At the DFT-PBE level, rhombohedral AuAg (R-3m) shows a density of electronic states g(E) within roughly 0.4 eV on either side of the Fermi level of 0.314 states/eV per atom.
According to r²SCAN+rVV10, orthorhombic NbMo2WS8 (Imm2) (remark: doubtful) has a density of electronic states g(E) within roughly 0.4 eV on either side of the Fermi level of 0.217 states/eV per atom.